DFT-HSE06 run on TlCdRhCl6 (space group P312), -0.5% biaxial strain in the (10-10) plane finished: calculated lowest direct bandgap = 3.400 eV, strain energy E_s = 0.130 meV atom⁻¹, average of the two in-plane principal stresses (tension taken as positive) = -0.143 GPa
DFT-HSE06 run on LiTaRuSi (space group F-43m) finished: calculated lowest direct bandgap = 2.274 eV
DFT-HSE06 run on trigonal HfSn₂O₆ (space group P3̄1m) finished: calculated lowest direct bandgap = 4.860 eV
GW (G₀W₀@r2SCAN) run on monoclinic LiSn₂I₅ (space group C2) finished: calculated lowest direct bandgap = 2.076 eV